{"formula": "Si dangling bond (backed by three O) with added NH2 near the interface of SiO2 on Si0.75Ge0.25(001) strained to Si", "case": "3.6 Å into the amorphous SiO2 from interface 2", "xc": "HISS", "remark": "one site in one model; the site was built around H, so may be tight; a lower structure may be missing; not checked against measurements", "passivation reaction energy (negative if exothermic) exchanging atoms with N2 molecules and H2 molecules (Fermi level at mid-gap of Si0.75Ge0.25) [eV]": -3.73, "passivation reaction energy (negative if exothermic) from NH3, releasing 1/2 H2 (Fermi level at mid-gap of Si0.75Ge0.25) [eV]": -2.50}
{"formula": "a Ga dangling bond (backed by three N) with added NH2 near the interface of SiO2 on the polar faces of Al0.25Ga0.75N", "case": "0.6 Å into the Al0.25Ga0.75N from interface 1, the metal face, (0001), of Al0.25Ga0.75N against SiO2", "xc": "hybrid DFT (HSE06)", "remark": "one site in one model; the site was built around H, so may be tight; a lower structure may be missing; the passivant also bonds to other atoms; its depth differs with its charge; not checked against measurements", "passivation reaction energy (negative if exothermic) exchanging atoms with N2 molecules and H2 molecules (Fermi level at mid-gap of Al0.25Ga0.75N) [eV]": -1.15, "passivation reaction energy (negative if exothermic) from NH3, releasing 1/2 H2 (Fermi level at mid-gap of Al0.25Ga0.75N) [eV]": -0.04}